First-principles data

* rhombohedral Zn2SnSiO6 (R3, rhombohedral): SevenNet-l3i5 (machine-learned potential) (remark: without LO-TO splitting) top zone-centre optical mode 715 1/cm